Calculated properties

Within HSE06, monoclinic Al4GeO8 (C2/m, #12) is found to have a total (electronic + ionic) dielectric constant of 8.3.

Within r2SCAN+rVV10, the neutral V_Ag defect in trigonal AgScTe2 (P-3m1, #164) (Ag-rich) is found to have a formation enthalpy of -0.11 eV.

Within r2SCAN+rVV10, RaAg2GeS4 (I-42m) is found to have a theoretical band gap Eg of 1.04 eV.

Within r²SCAN, the (10-11) face of rhombohedral Dy2Fe14Al3 (R-3m, #166) is found to have a work function Φ of 3.93 eV.

The (1 3 -1) face of monoclinic LiSnTe2 (C2/c, #15) was studied in r2SCAN+rVV10, where its work function Φ equals 4.93 eV.

Within r2SCAN+rVV10, the (2 2 -1) face of monoclinic CsSbI4 (C2/c, #15) is found to have a surface energy σ of 0.16 J/m2.

orthorhombic Y3Mg2Os (Cmmm, #65) was studied in r²SCAN, where its theoretical band gap Eg equals 0.00 eV.

monoclinic BiSb3S6 (P2_1/m, #11) was studied in r2SCAN+rVV10, where its bulk elastic modulus equals 34 GPa.

Within r2SCAN+U, orthorhombic Ca2VO4 (Pbam, #55) is found to have a modulus of elasticity in shear of 80 GPa and a modulus of elasticity of 203 GPa.

Within r²SCAN, the (211) surface of ErPt2Si (Pnma) is found to have a ΔE_OOH* (r2SCAN) of 1.31 eV.

Within r2SCAN+rVV10, tetragonal ordered Mg0.5Hg0.5SnP2 (I-4, #82) is found to have a net spin moment of 0.00 μ_B/atom.

monoclinic Er2UCo2 (C2/m, #12) was studied in r²SCAN (remark: 4f moments left out; the magnetic order is undecided), where its maximum on-site magnetic moment equals 0.74 Bohr magnetons, its spontaneous magnetization equals 0.07 T, its magnitude of the spin polarization at the Fermi level equals 8 % and its energy change from FM to the most stable non-FM ordering equals -15 meV per magnetic atom.

Within PBEsol, Ti3NbAl2C2 (P3m1) is found to have a net spin moment of 0.00 μ_B/atom.

Within RPBE, the (0 2 1) face of orthorhombic ZrGe2 (Cmcm, #63) (slab: large) is found to have a RPBE ΔE_ads(*H) of 0.01 eV, a RPBE ΔE_ads(*Cl) of -1.14 eV and a RPBE adsorption energy difference E_ads(H) − E_ads(Cl) of 1.15 eV.

Within PBEsol, orthorhombic NbRe (Cmmm, #65) is found to have a mass per unit volume of 14.63 g cm⁻³, an energy above the lowest-energy combination of other phases of 122 meV atom⁻¹ and a total DOS at the Fermi energy of 0.57 per eV per atom. Experiment gives Nb0.5Re0.5 (alloy, σ, P42/mnm) a density of 14.4 g/cm³.

Within r2SCAN+rVV10, monoclinic TiSn3Ge8Te12 (Cm, #8) is found to have a bulk elastic modulus of 36 GPa.

The Fe_In defect in orthorhombic InS (Pnnm, #58) was studied in r2SCAN, against HSE06's band edges, where its donor energy level below the bottom of the conduction band equals 1.77 eV, its acceptor transition level relative to the valence band maximum equals 1.20 eV and its ionization energy of the deepest defect level, measured from the nearer band edge equals 1.00 eV.

AgHgBr3 (Cmc21) was studied in r2SCAN+D4, where its net spin moment equals 0.00 μ_B/atom.

Within r²SCAN, rock-salt SrPo is found to have a net spin moment of 0.00 μ_B/atom.

Within r²SCAN, hexagonal Sc2Fe3Os (P6_3/mmc, #194) is found to have an E_f of -0.26 eV atom⁻¹.

Within r²SCAN, the neutral V_O defect in La2Zr2O7 pyrochlore is found to have a change in net spin moment caused by a single vacancy of 0.00 Bohr magnetons.

Within r²SCAN, the (1 0 2) face of tetragonal Nd5Ni2Bi (I4/mcm, #140) is found to have a work function Φ of 3.11 eV.

triclinic Fe17Ti11O42 (P1, #1) was studied in r2SCAN+U, where its theoretical band gap Eg equals 0.94 eV.

Within r²SCAN, trigonal MgPd3Ga2 (P-3m1, #164) is found to have a modulus of elasticity in shear of 37 GPa and a modulus of elasticity of 101 GPa.